An O atom (bonded to 3 In and 1 Zn; 3.32 Å from the defect) at interstitial H (charge -1; as a hydroxyl; nearest metals Zn at 2.5 Å, Zn at 2.6 Å, In at 2.6 Å, In at 2.6 Å and In at 2.8 Å) in a-InZnO (In:Zn = 2:1) was studied in LAK on r2SCAN geometries (remark: such values missed their lab check; a learned potential made the glass; it may ionize in a larger cell; metals trap two of the electrons, and in HSE06 such forms are almost never as stable as charge +1; includes a lasting rearrangement of the glass), where its ¹⁷O C_Q equals 1.70 MHz. Hydrogen atoms randomly occupying nitrogen lattice sites in Mo$_2$N (I4$_1$/amd) (6.2 defects per 100 lattice sites, i.e. 19% of the N sublattice) was studied in PBEsol (remark: the perfect host distorts too; even the perfect host changes shape in PBEsol, so it may not keep this structure), where its density of states at the Fermi level equals 0.53 states/(eV atom). Within harmonic transition-state theory on RPBE//rev-vdW-DF2, the reaction Ti(CH3C(CH2)CH3)Cl3* → TiCl3* + CH3C(CH2)CH3* on Al-terminated γ-TiAl(110) (remark: may include the slab's own magnetism) is found to have a log10 of the site-normalized backward rate constant in s⁻¹ at unit coverages, 300 °C of 3.6. the CCCHCHCHO adsorbate on Cu(111) was studied in r2SCAN+rVV10//rev-vdW-DF2 (remark: the same calculation in rev-vdW-DF2 missed its lab check), where its E$_{form}$ (ref. CH$_4$(g), H$_2$O(g), H$_2$(g)) equals 8.57 eV. One HF molecule in sp²-bonded a-BN was studied in r2SCAN+rVV10 (remark: not checked against measurements; the glass is a bond-switching model; for the intact gas, which may also react with the glass; may be too low, as a cell with no path isn't counted; in some cells the gas reacts beyond the saddle), where its median permeation barrier over 2 cells (highest point on the lowest-barrier path through the glass, relative to the free gas) equals 1.17 eV, its ZPE-corrected permeation barrier (highest point on the lowest-barrier path through the glass, relative to the free gas, median of 2 cells) equals 1.23 eV, its migration barrier from the lowest-energy site to the highest saddle point on the most favorable path through the glass, median across 2 simulation cells equals 1.81 eV and its diffusion barrier height ΔE‡ + ΔZPE (highest point of the easiest path through the glass minus the lowest site, median of 2 cells) equals 1.81 eV. Within r2SCAN on r2SCAN+rVV10 geometries, an O atom (in a molecule with no bond to the surface; bonded to S; accepting 2 H bonds from O) of intact adsorbed MeSO3H on α-cristobalite SiO$_2$ (101) with silanol number α$_{OH}$ = 4.9 nm⁻² (single silanols) (areal coverage of 0.61 per square nanometer) is found to have a Bader atomic charge q(O) in the electronic ground state of -1.36 e, a Bader charge on O in the core-hole state, including the charge of the hole of -0.76 e and a gain in QTAIM electron population of the adsorbate due to the core hole (exaggerates the charge transfer) of 0.09. Within ωB97X-D3(BJ), the gas-phase abstraction SiH2Cl2 + CH3 → SiHCl2 + CH4 is found to have a r(C–H) for the bond formed in the second product of 1.10 Å, a MBO(C–H) for the new bond in the second product of 1.00 and a q(C) (Hirshfeld, second product) of -0.17 e. Within scalar-relativistic ωB97M-V, the Kr–Te pair (neutral atoms, isolated) (zero of energy at infinitely separated atoms, lowest electronic state obtained) (remark: not checked against measurements) is found to have a two-body interaction energy at 0.3 Å separation of 10980.5 eV, a two-body interaction energy at 0.35 Å separation of 7509.8 eV, a two-body interaction energy at 0.4 Å separation of 5229.2 eV, a two-body interaction energy at 0.45 Å separation of 3701.6 eV, a two-body interaction energy at 0.5 Å separation of 2710.6 eV and a two-body interaction energy at 0.6 Å separation of 1566.4 eV. A pair made of interstitial nitrogen and substitutional antimony in Si (charge +1, spin 1/2, about Cs symmetry, nucleus: Si with 4 Si at 2.34 to 2.36 Å, 5.7 Å from the atom with the most spin, mean of 2 alike) was studied in HSE06 (remark: sensitive to the k-mesh; the isotropic part lacks core polarization), where its isotropic hyperfine constant a(²⁹Si) equals -11.6 MHz and its ²⁹Si anisotropic HFCC A$_{aniso}$ (A∥ = A$_{iso}$ + 2A_aniso) equals -1.21 MHz. the reaction Ni(Cp)* → Ni(cyclo[CCHCHCHCH])* + H* on Ni/Si-terminated NiSi(111) was studied in harmonic transition-state theory on r2SCAN+rVV10//rev-vdW-DF2 (remark: the same calculation in rev-vdW-DF2 missed its lab check on barriers; a much lower path may exist), where its lg(k$_{fwd}$/s⁻¹) at 200 °C equals -3.0, its lg(k$_{fwd}$/s⁻¹) at 300 °C equals -0.4, its lg(k$_{fwd}$/s⁻¹) at 400 °C equals 1.5 and its log10 of the site-normalized backward rate constant in s⁻¹ at unit coverages, 300 °C equals -3.1. Within r²SCAN, an In atom (bonded to 4 O; 3.23 Å from the defect) at interstitial H (charge +1; as a hydroxyl; nearest metals Zn at 2.4 Å, Zn at 2.6 Å, Zn at 2.6 Å, In at 2.7 Å and In at 2.8 Å) in a-InZnO (In:Zn = 1:2) (remark: such values missed their lab check, which had only other elements; a learned potential made the glass) is found to have a ¹¹⁵In quadrupolar coupling constant C_Q of 187 MHz and an EFG tensor asymmetry of 0.64. HfO$_2$ (P2$_1$/c) (baddeleyite form with β = 100° and a < b < c, compressive strain applied along [100], remaining strain components free to relax) was studied in PBEsol, where its true compressive stress at 12% compression equals 15.5 GPa, its true compressive stress at 13% compression equals 15.3 GPa and its true compressive stress at 14% compression equals 14.7 GPa. Within r2SCAN+rVV10//rev-vdW-DF2, the elementary step CH$_3$NH* → CH$_3$N* + H* on the Ni-terminated (100) surface of δ-Ni$_2$Si (axes b < a < c) (remark: the same calculation in rev-vdW-DF2 missed its lab check) is found to have an intrinsic activation energy of the surface step, from the adsorbed reactant of 1.52 eV. Within PBEsol (partly with r2SCAN force constants) + T-matrix and Boltzmann transport, tungsten incorporated on the boron sublattice in zinc-blende BP (q = -1, no scattering by free electrons or holes) (remark: the same calculation in r2SCAN missed its lab check on dopants that give free carriers; from a small supercell, whose images affect the defect strongly) is found to have a κ$_{lat}$(300 K) at a defect concentration of 1×10¹⁷ cm⁻³ of 487 W/m-K, a lattice component of the thermal conductivity at 300 K with 1 × 10¹⁸ defects per cm³ of 444 W/m-K, a lattice thermal conductivity κ$_l$ (300 K, 1e19 defects/cm³) of 298 W/m-K and a lattice thermal conductivity κ$_L$ (300 K, 1e20 defects/cm³) of 110 W/m-K. Phosphorus incorporated on the nitrogen sublattice in N$_2$OSi$_2$ (Cmc2$_1$) was studied in r²SCAN, where its N$_{unpaired}$ (q = +1) equals 1, its N$_{unpaired}$ (q = 0) equals 0.0, its N$_{unpaired}$ (q = -2) equals 0.0 and its P site-projected magnetic moment inside the PAW augmentation sphere, defect charge +1 equals 0.37 μ_B. Within LAK on r2SCAN geometries, a Ga atom (bonded to 5 O; 3.98 Å from the defect) at interstitial H (charge -1; as H on metal; nearest metals Zn at 1.8 Å, In at 1.8 Å, Ga at 2.6 Å, Zn at 2.9 Å and Zn at 3.0 Å) in amorphous phase of In-Ga-Zn-O with 1:3:2 cation stoichiometry (remark: such values missed their lab check; a learned potential made the glass; usually not the lowest form at this charge) is found to have a ⁷¹Ga quadrupole coupling C_Q (eQV_zz/h) of -14.8 MHz. Within transition-state theory on r2SCAN+rVV10, the reaction Ta(NtBu)(NMe2)3 → Ta(NMe2)3* + NtBu* (Ta(NtBu)(NMe2)3 = (tert-butylimido)tris(dimethylamido)tantalum) on bare W(110) surface (10 Pa gas pressure, 1.13 nm² cell) (remark: this method missed its lab check on sticking probabilities; crowded by its periodic images; with estimated vibrations) is found to have a common logarithm of the net per-site reaction rate in s⁻¹ at 150 °C, competition from other reactions ignored of 3.6, a common logarithm of the net per-site reaction rate in s⁻¹ at 250 °C, competition from other reactions ignored of 4.1, a common logarithm of the net per-site reaction rate in s⁻¹ at 350 °C, competition from other reactions ignored of 4.0 and a common logarithm of the net per-site reaction rate in s⁻¹ at 450 °C, competition from other reactions ignored of 4.0. Within transition-state theory on r2SCAN+rVV10, the reaction MoO2Cl2 → MoO2Cl* + Cl* on bare Pt(111) (1.07 nm² cell, gas at 10 Pa) (remark: this method missed its lab check on sticking probabilities; a higher saddle may lie on the way; a lower path may exist; its electronic state is in doubt; the adsorbed molecule has a nearly broken bond; the product can fall back, so it assumes a further step that takes 1 s) is found to have a common logarithm of the net per-site reaction rate in s⁻¹ at 150 °C, competition from other reactions ignored of 2.8, a common logarithm of the net per-site reaction rate in s⁻¹ at 250 °C, competition from other reactions ignored of 2.3, a common logarithm of the net per-site reaction rate in s⁻¹ at 350 °C, competition from other reactions ignored of 1.5 and a common logarithm of the net per-site reaction rate in s⁻¹ at 450 °C, competition from other reactions ignored of -0.4. Within HSE06-D3//r2SCAN+rVV10, Si$_2$H$_6$ on am-Al$_2$O$_3$ with a surface OH concentration of 7.2×10¹⁴ cm⁻² (undissociated, 0.90 molecules/nm²) (remark: not checked against measurements; one small patch, and a learned potential made the glass; the surface is metastable, as it has a lower form) is found to have an adsorption energy (negative if bound) of -0.72 eV. Sc substitutional at the Mo site of freestanding single-layer 2H-MoSe$_2$ was studied in dielectric-dependent range-separated hybrid r2SCAN (remark: such values missed their lab check), where its (+/0) thermodynamic transition level above the valence band edge equals 0.16 eV, its (+/0) thermodynamic transition level below the conduction band edge equals 2.27 eV, its position of the +1/0 defect transition level relative to E$_{vac}$ equals -5.82 eV, its (0/-) thermodynamic transition level above the valence band edge equals 1.18 eV, its (0/-) thermodynamic transition level below the conduction band edge equals 1.25 eV and its position of the 0/-1 defect transition level relative to E$_{vac}$ equals -4.80 eV. initially bare bixbyite-type Y$_2$O$_3$(111) after O → 2 Cl exchange at 0.5 O sites per nm² (surface area of 1.94 nm² per cell) was studied in HSE06//r2SCAN+rVV10, where its valence band edge of the top half of the slab, referenced to the vacuum level equals -6.81 eV and its lowest unoccupied state in the upper half of the slab, referenced to the vacuum level equals -2.04 eV. Within HSE06, a pair made of interstitial hydrogen and magnesium incorporated on the aluminum sublattice in AlN (most stable geometry for each charge state) (remark: not checked against measurements) is found to have a minimum eigenvalue of the elastic dipole tensor P(q = +1), electron chemical potential at the VBM (positive for a defect that expands the host) of 6.3 eV, an intermediate principal value of the elastic dipole tensor (positive = expansive) for charge state +1, Fermi level at the VBM of 10.3 eV and an elastic dipole tensor, max. principal value (q = +1, E$_F$ at VBM, > 0 for expansion) of 12.3 eV. Within HSE06, an O vacancy holding one H (charge 0; as H on metal; the missing O was bonded to 1 In, 1 Ga and 1 Zn; nearest metals Zn at 1.7 Å, Ga at 1.9 Å, In at 2.8 Å, Ga at 3.2 Å and Zn at 3.7 Å) in amorphous InGaZnO4 of low density (4.75 g/cm³) (remark: not checked against measurements; a learned potential made the glass; it may ionize in a larger cell) is found to have an energy relative to the average of the two neighboring charge states (positive if this form is never stable) of 0.23 eV. Within ωB97X-D3(BJ), the gas-phase protolysis RhCl(CO)2 + CH3CH(CH3)OH → Rh(CH3CH(CH3)O)(CO)2 + HCl is found to have a Δ$_r$S(298 K, 1 bar) of -48.1 J/(mol K) and a ΔZPVE from reactants to products of -15.6 kJ mol⁻¹. Within r2SCAN+rVV10, lone Li atom on a substrate-free pristine 1T-HfSe$_2$ single layer (where the atom settles on the sheet) is found to have a Li Bader charge of 0.91 e and a d$_{min}$(Li–Se) of 2.48 Å. Within PBE0-D3(BJ)//ωB97X-D3(BJ), the gas-phase DI process e⁻ + IrO$_2$(OH) → 2e⁻ + IrO$_2$⁺ + OH (remark: not checked against measurements) is found to have a thermochemical onset at 0 K of 14.11 eV. Within r²SCAN, MoSi$_2$ (I4/mmm) (C11b-type, [111] tensile loading, transverse and shear stresses relaxed) (remark: past the first instability in r2SCAN) is found to have a length of the most stretched Si–Si bond at 12.5% tensile strain of 2.943 Å, a length of the most stretched Si–Si bond at 15% tensile strain of 3.041 Å, a length of the most stretched Si–Si bond at 16.3% tensile strain of 3.093 Å, a length of the most stretched Si–Si bond at 16.9% tensile strain of 3.124 Å, a length of the most stretched Si–Si bond at 17.5% tensile strain of 3.153 Å and a length of the most stretched Si–Si bond at 18.1% tensile strain of 3.196 Å. Within transition-state theory on ωB97M(2)//PBE0-D3(BJ), the gas-phase reaction SnCl3(NEtMe) → SnCl3(NHMe) + C2H4 (remark: not checked against measurements) is found to have a log10[k∞(200 °C)/s⁻¹] of -18.2, a log10[k∞(300 °C)/s⁻¹] of -12.6 and a log10[k∞(400 °C)/s⁻¹] of -8.7. Rhenium incorporated on the silicon sublattice in α-N$_4$Si$_3$ (substitutional on Wyckoff letter c (multiplicity 6), nitrogen coordination number 4, mean neighbour distance 1.74 Å) was studied in HSE06, where its q$_{max}$ (stable charge states) equals 2 e. The removal of one surface atom as CH3(g) on initially bare diamond(100), with symmetric dimers (2×1), after adsorbing 23.7 H per nm² (1.01 nm² cell) was studied in rev-vdW-DF2//r2SCAN+rVV10 (remark: not checked against measurements; a rebuilt layer, which a real surface needn't reach; an upper bound; r2SCAN+rVV10's magnetism here may be an artefact), where its removal energy at the easiest site found, with any ligands taken from the surface equals 4.13 eV. Within r²SCAN, P at a (10$\bar{1}$2)[1$\bar{2}$10] STGB in hcp Ru (on Ru sites, solute coverage 2.92 atoms/nm²) is found to have a closest P-Ru approach of 2.47 Å, a net atomic charge of the P solute from Bader analysis of -0.31 e and a Δδ$_n$ (normal expansion, relative to clean GB) of -0.10 Å. L10 RhV (relaxed using the r2SCAN functional) was studied in r²SCAN (remark: the lattice has imaginary phonons at 295 K in one or more functionals), where its ballistic conductance per unit area across the (001) plane equals 1.22 ×10¹⁵ S/m², its ballistic conductance per unit area across the (100) plane equals 1.35 ×10¹⁵ S/m², its ballistic conductance per unit area across the (110) plane equals 1.51 ×10¹⁵ S/m², its ballistic conductance per unit area across the (101) plane equals 1.43 ×10¹⁵ S/m² and its ballistic conductance per unit area across the (111) plane equals 1.52 ×10¹⁵ S/m².